Simulation summary

| Compound | Space group | System | Functional | Result |
|---|---|---|---|---|
| CsFeBr4 | P4/mmm | on the lattice of RbFeBr4 | r²SCAN | average nearest-neighbor distance 2.747 Å; mean distance between the cesium site and the 8 closest atoms 3.954 Å |
| Ta2W3N5 | P-6m2 | +2.4% biaxial strain in the (0001) plane, other dimensions held | GGA-PBE | average nearest-neighbor distance 2.236 Å; shortest Ta–X distance (X in the first shell) 2.249 Å; maximum first-shell Ta–neighbour separation r_max 2.259 Å |
| NbW₃O₈ | P2/m | cell parameters taken from NbTi₃O₈ | GGA-PBE | average nearest-neighbor distance 1.947 Å; mean distance between the tungsten site and the 6 closest atoms 1.999 Å |
| Ta₅VC₆ | P3̄m1 | uniaxially strained by +3% along [112̄0], zero transverse strain | GGA-PBE | average nearest-neighbor distance 2.208 Å; shortest C–X distance (X in the first shell) 2.154 Å; maximum first-shell C–neighbour separation r_max 2.275 Å |